DFT results

| compound | symmetry | system | functional | remark | result |
|---|---|---|---|---|---|
| Ru2YSi2 | I4/mmm | r2SCAN structure | PBEsol + Boltzmann transport with a constant mean free path | the same calculation in r2SCAN missed its lab check | apparent carrier density from the size of the mean Hall coefficient at 295 K 4.50 ×10²² cm⁻³; Hall mobility at 295 K per nm of mean free path 1.07 cm²/(V s) |
| the reaction CH2OH* → CHOH* + H* on Si-terminated Mo3Si(110) | - | - | r2SCAN+rVV10//rev-vdW-DF2 | not checked against measurements | reaction energy (each species adsorbed separately) 0.56 eV |